DFT results

BeZnSe2 (P-4m2); PBEsol+D3(BJ) (remark: doubtful: it includes the strain energy of another functional's geometry); relative energy E_rel (reference: Pmn21 structure) 6.09 meV atom⁻¹
BeCdO2 (P-4m2); SevenNet-l3i5 (machine-learned potential); relative energy E_rel (reference: Pmn21 structure) 77.23 meV atom⁻¹